Computed values

When KBa2O [Cmme] is calculated with PBE, the calculated density is 2.49 g/cm^3, the decomposition energy (negative if stable) is 1 meV per atom, the cohesive energy Ec is 3.23 eV per atom and the total DOS at the Fermi energy is 0.76 per eV per atom.
We ran PBE on La2Au2Sn [P4/mbm] and found that its calculated density is 9.71 g/cm^3, its decomposition energy (negative if stable) is -5 meV per atom, its cohesive energy Ec is 4.41 eV per atom and its total DOS at the Fermi energy is 0.57 per eV per atom.
When K2FeTiSe4 [P2/c] is calculated with r2SCAN, the calculated density is 4.28 g/cm^3 and the cohesive energy Ec is 3.74 eV per atom.
We ran r2SCAN on Li2BeTiO4 [Pc] and found that its calculated density is 2.89 g/cm^3, its decomposition energy (negative if stable) is 55 meV per atom and its cohesive energy Ec is 5.72 eV per atom.
We ran r2SCAN+rVV10 on CsZn2(BO3)F2 [R32] and found that its calculated density is 4.04 g/cm^3, its decomposition energy (negative if stable) is 43 meV per atom and its cohesive energy Ec is 4.70 eV per atom.
We ran PBE on CoPt3 [P63/mmc] and found that its calculated density is 18.17 g/cm^3, its decomposition energy (negative if stable) is 46 meV per atom, its cohesive energy Ec is 5.42 eV per atom and its total DOS at the Fermi energy is 1.60 per eV per atom.
When CsNaO [Cmcm] is calculated with r2SCAN, the calculated density is 3.74 g/cm^3, the decomposition energy (negative if stable) is 192 meV per atom and the cohesive energy Ec is 2.58 eV per atom.
We ran r2SCAN on FeSeI [I212121] and found that its calculated density is 4.41 g/cm^3 and its cohesive energy Ec is 3.10 eV per atom.
When YPtSi [Pnma] (non-spin-polarized) is calculated with PBE, the calculated density is 9.18 g/cm^3, the cohesive energy Ec is 5.97 eV per atom and the total DOS at the Fermi energy is 0.44 per eV per atom.
When BaPd2Sn2 [P4/nmm] is calculated with r2SCAN, the calculated density is 7.95 g/cm^3, the decomposition energy (negative if stable) is -26 meV per atom, the cohesive energy Ec is 4.10 eV per atom and the total DOS at the Fermi energy is 0.52 per eV per atom.
When Na3Bi3O8 [C2/m] is calculated with r2SCAN, the calculated density is 6.11 g/cm^3, the decomposition energy (negative if stable) is 73 meV per atom and the cohesive energy Ec is 3.62 eV per atom.
We ran PBE on CsBa2IO6 [P4/nmm] and found that its calculated density is 5.82 g/cm^3, its decomposition energy (negative if stable) is -33 meV per atom and its cohesive energy Ec is 4.16 eV per atom.
We ran PBE on SrTc2O8 [P-3m1] (non-spin-polarized) and found that its calculated density is 2.73 g/cm^3 and its cohesive energy Ec is 5.56 eV per atom.
We ran r2SCAN+rVV10 on MgAlO(OH)3 [Pm] and found that its calculated density is 3.04 g/cm^3, its decomposition energy (negative if stable) is 83 meV per atom and its cohesive energy Ec is 4.77 eV per atom.
We ran r2SCAN on TlNiMn2O6 [Immm] and found that its calculated density is 7.65 g/cm^3, its decomposition energy (negative if stable) is 155 meV per atom, its cohesive energy Ec is 4.51 eV per atom and its total DOS at the Fermi energy is 0.14 per eV per atom.
We ran r2SCAN on YZrAsSe [R3m] and found that its calculated density is 6.19 g/cm^3, its decomposition energy (negative if stable) is 111 meV per atom, its cohesive energy Ec is 5.42 eV per atom and its total DOS at the Fermi energy is 0.50 per eV per atom.
We ran r2SCAN on LaSI [R-3m] and found that its calculated density is 4.49 g/cm^3, its decomposition energy (negative if stable) is -42 meV per atom and its cohesive energy Ec is 4.94 eV per atom. In the lab, LaSI (orthorhombic, Pbca) shows a density of 5.18 g/cm³ (X-ray density).
We ran r2SCAN on Ir2Be3 [P-3m1] and found that its calculated density is 11.47 g/cm^3, its cohesive energy Ec is 5.28 eV per atom and its total DOS at the Fermi energy is 0.58 per eV per atom.
We ran r2SCAN on double perovskite Sr2GdNbO6 and found that its calculated density is 6.04 g/cm^3, its decomposition energy (negative if stable) is -21 meV per atom and its cohesive energy Ec is 6.45 eV per atom.
We ran r2SCAN+rVV10 on CsIBr [I4/mmm] and found that its calculated density is 4.00 g/cm^3, its decomposition energy (negative if stable) is 30 meV per atom and its cohesive energy Ec is 2.60 eV per atom.
When ScFe3B2 [P6/mmm] is calculated with r2SCAN, the calculated density is 6.07 g/cm^3, the cohesive energy Ec is 5.36 eV per atom and the total DOS at the Fermi energy is 0.44 per eV per atom.
We ran r2SCAN on Ca2GaTaO6 [R-3] and found that its calculated density is 6.14 g/cm^3 and its cohesive energy Ec is 6.23 eV per atom.
When KPd2H2 [P-3m1] is calculated with r2SCAN, the calculated density is 6.62 g/cm^3, the decomposition energy (negative if stable) is 192 meV per atom, the cohesive energy Ec is 2.80 eV per atom and the total DOS at the Fermi energy is 0.22 per eV per atom.
We ran r2SCAN on TlLaTe2 [R-3m] and found that its calculated density is 6.48 g/cm^3 and its decomposition energy (negative if stable) is -32 meV per atom.